Simulation summary

KHgNbBr6 (P-31c) / r2SCAN+rVV10 / nearest neighbours (Nb–Br) 2.54 Å / nearest neighbours (K–Br) 3.28 Å / nearest neighbours (Hg–Br) 3.35 Å